Simulation summary

compound & space group & measured & theory & remark & elastic-constant Debye temperature TD [K] \\
\hline
Ca3AsBrCl2 & P4/mmm, No. 123 & - & DFT-PBEsol & - & 322.8 \\
Zr2GaN & R-3m, No. 166 & - & DFT-PBEsol & - & 451.0 \\
Sn4Si3C & P3m1 & - & DFT-HSE06 & - & 337.8 \\
Ti2SiC & P4/mmm, No. 123 & - & DFT-PBEsol & - & 614.0 \\
Ca3SnSe4 & Pm-3m & - & PET-OMAD-S (machine-learned potential) & - & 285.3 \\
NiLi3 & P4/mmm, No. 123 & - & DFT-HSE06 & doubtful: it relaxed to a cell whose proportions differ from the given one's by over 8% & 273.8 \\
GaN & P42/mnm, No. 136 & GaN (wurtzite, P63mc): Debye temperature 600 K & DFT-PBEsol & - & 565.5 \\
Lu2ScZrP4 & P2/m, No. 10 & - & DFT-PBEsol & - & 418.2 \\
Sc2Ni2Pb & Immm, No. 71 & - & DFT-PBEsol & - & 231.4 \\
Na4BaP2 & R-3m, No. 166 & - & DFT-PBEsol & - & 296.0 \\
In2AlGaN2Sb2 & Pm, No. 6 & - & DFT-PBEsol & - & 187.0 \\
InAlGa2Sb4 & Amm2, No. 38 & - & DFT-PBEsol & - & 236.2 \\
Zr2MoRh & Fm-3m, No. 225 & - & DFT-PBEsol & - & 365.8 \\
Ga4Al3N5P2 & Cm, No. 8 & - & PET-MAD-S 1.6 (machine-learned potential) & - & 601.2 \\
CaAgPO4 & I-4, No. 82 & - & DFT-PBEsol & - & 197.1 \\
ScAlN2 & P2/m & - & DFT-r2SCAN & - & 970.6 \\
Na3HCl2 & P-3m1, No. 164 & - & DFT-PBEsol & - & 318.5 \\
La2PdZnO6 & R-3, No. 148 & - & DFT-r2SCAN & - & 423.6 \\
Lu2Si2O7 & C2/m & - & PET-OMAD-S (machine-learned potential) & - & 445.5 \\
ordered Ta0.5Nb0.5P & Pmm2, No. 25 & - & DFT-HSE06 & - & 498.0 \\
MnSb2 & I4/mcm, No. 140 & - & DFT-PBEsol & - & 238.5 \\
HfTiZnCu & P4mm, No. 99 & - & DFT-PBEsol & - & 321.5 \\
Li2Sc2Se3Te & C2, No. 5 & - & DFT-PBEsol & - & 156.1 \\
RbIrS2 & R3m, No. 160 & - & DFT-PBEsol & - & 295.2 \\